Within r2SCAN+DMFT at 600 K with a fixed double counting, paramagnetic, Nb<sub>4</sub>VTe<sub>4</sub> in Cm (double counting: fixed, bands: r2scan, kelvin: 600) is found to have an E<sub>g</sub> (DMFT, paramagnetic) of 0.0 eV, a maximum persistent local moment μ<sub>loc</sub> (one Cartesian component, paramagnetic DMFT) of 1.11 μB and a largest DMFT instantaneous on-site magnetic moment (z component) of 2.08 μB.